Task: estimate the DFT (PBEsol) result for the (100) surface of tetragonal Al₃PAs₂ (No. 119) (4.0 Å thin film).
Answer: surface energy σ 0.71 J/m^2

Q: What does DFT (PBE) give for the (110) surface of cubic boron arsenide (No. 216) (10.2 Å thin film)?
A: The surface energy σ is 1.46 J/m^2.

Task: estimate the DFT (PBEsol) result for the (112̄0) surface of trigonal Cd₂STe (No. 156) (4.3 Å thin film).
Answer: surface energy σ 0.22 J/m^2

Q: What does DFT-LDA give for the (100) surface of orthorhombic Ga₂Ag₂ZrSr (No. 44) (8.6 Å thin film) (remark: doubtful: it includes the strain energy of another functional's geometry)?
A: The surface energy σ is 1.46 J/m^2.

Task: estimate the PET-OMat-S (machine-learned potential) result for the (110) surface of orthorhombic Ga₄Pt (No. 68) (5.0 Å thin film).
Answer: surface energy σ 0.54 J/m^2

Task: estimate the PBE+D3 result for the (112̄0) surface of rhombohedral AlInSb₂ (No. 160) (6.8 Å thin film) (remark: doubtful: it includes the strain energy of another functional's geometry).
Answer: surface energy σ 0.59 J/m^2

Task: estimate the MACE-MPA-0 (machine-learned potential) result for the (100) surface of orthorhombic VGeO₄ (No. 65) (9.5 Å thin film).
Answer: surface energy σ 0.82 J/m^2

Task: estimate the DFT (PBEsol) result for the (112̄0) surface of trigonal Sn₂CuAuPd (No. 156) (8.9 Å thin film).
Answer: surface energy σ 0.83 J/m^2

Task: estimate the DFT (PBE) result for the (112̄0) surface of rhombohedral InYP₂ (No. 166) (6.0 Å thin film).
Answer: surface energy σ 1.00 J/m^2

Q: What does PET-MAD-S 1.6 (machine-learned potential) give for the (100) surface of monoclinic Co₂GeSi (No. 4) (4.5 Å thin film)?
A: The surface energy σ is 1.62 J/m^2.

Task: estimate the DFT (PBEsol) result for the (110) surface of SrZn2N2 (P2/m) (10.2 Å film).
Answer: surface energy σ 0.16 J/m^2

Q: What does DFT (PBE) give for the (101̄0) surface of trigonal palladium ditelluride (No. 164) (10.6 Å thin film)?
A: The surface energy σ is 0.32 J/m^2.

Experiment gives Co (Fm-3m) a mean surface energy of 2.282 J/m² (high temperature, near melting point).
Task: estimate the DFT (PBEsol) result for the (110) surface of cubic cobalt (No. 225) (4.9 Å thin film).
Answer: surface energy σ 2.89 J/m^2

Q: What does DFT (PBEsol) give for the (001) surface of B20 nickel monosilicide (6.7 Å thin film)?
A: The surface energy σ is 1.13 J/m^2.

Task: estimate the DFT (PBE) result for the (001) surface of titanium nitride (6.3 Å thin film) (remark: doubtful: it includes the strain energy of another functional's geometry).
Answer: surface energy σ 1.14 J/m^2

Task: estimate the MACE-MPA-0 (machine-learned potential) result for the (101̄0) surface of trigonal HfTi₂CN₂ (No. 164) (5.3 Å thin film).
Answer: surface energy σ 2.96 J/m^2

In experiments on Cu (Fm-3m), the mean surface energy is 1.65 J/m² (solid-vapor).
Task: estimate the SevenNet-l3i5 (machine-learned potential) result for the (101̄0) surface of hcp copper (13.1 Å thin film).
Answer: surface energy σ 1.45 J/m^2

Task: estimate the r2SCAN meta-GGA result for the (100) surface of tetragonal sodium zinc antimonide (No. 129) (6.6 Å thin film).
Answer: surface energy σ 0.45 J/m^2

Task: estimate the DFT (PBEsol) result for the (001) surface of rock-salt tin monoselenide (15.1 Å thin film) (remark: doubtful: it includes the strain energy of another functional's geometry).
Answer: surface energy σ 0.25 J/m^2

Task: estimate the DFT (PBEsol) result for the (010) surface of rhombohedral Zn₃Mg₂Te₅ (No. 160) (4.4 Å thin film).
Answer: surface energy σ 0.27 J/m^2

Task: estimate the DFT (PBEsol) result for the (110) surface of TiGeSi (F222) (8.4 Å film).
Answer: surface energy σ 2.14 J/m^2

Task: estimate the DFT (PBEsol) result for the (112̄0) surface of hexagonal Sn₂SbBr (No. 187) (8.5 Å thin film).
Answer: surface energy σ 0.37 J/m^2

Task: estimate the r2SCAN meta-GGA result for the (112̄0) surface of trigonal GeSiCSn (No. 156) (7.5 Å thin film) (remark: doubtful: it includes the strain energy of another functional's geometry).
Answer: surface energy σ 0.96 J/m^2

Q: What does DFT (PBE) give for the (100) surface of tetragonal InScY₂N₄ (No. 119) (12.0 Å thin film)?
A: The surface energy σ is 0.88 J/m^2.